## reaction Rh(acac)(CO)2* + O* → Rh(CO)2* + CH3C(O)2CHC(CH3)O* on Rh(211), acac: acetylacetonate
rev-vdW-DF2 results
Rh-O bond length in the transition state (breaking bond): 2.76 Å
length of the forming C-O bond in the transition state: 1.54 Å
absolute value of the transition-state imaginary frequency, frozen slab: 48 cm^-1
Q_ads^TS (Bader, net): -1.35 e
ΔE_ZPE‡ for the forward reaction: 0.02 eV